Calculated properties

| formula | case | functional | Bader charge of N (one atom 3.0 Å from the defect's centre) [e] | Bader charge of Si (one atom 3.2 Å from the defect's centre) [e] | Bader charge of Si (mean over 2 atoms 3.3 Å from the defect's centre) [e] | Bader charge of N (one atom 3.3 Å from the defect's centre) [e] | Bader charge of Si (one atom 3.4 Å from the defect's centre) [e] | Bader charge of Si (one atom 3.6 Å from the defect's centre) [e] |
|---|---|---|---|---|---|---|---|---|
| β-trisilicon tetranitride | magnesium–hydrogen complex (Mg_Si–H_i), in the q = -1 charge state | r²SCAN | -2.31 | 3.09 | 3.08 | -2.31 | 3.08 | 3.09 |